First-principles data

Crystal	Symmetry	Case	Method	Energy relative to the unstrained cell [meV/atom]	Uniaxial stress, positive in tension [GPa]
Al<sub>2</sub>AsGa<sub>3</sub>Sb<sub>4</sub>	Imm2, orthorhombic	+1.5% [010] uniaxial strain, lateral dimensions fixed	r2SCAN-L	2.073	1.510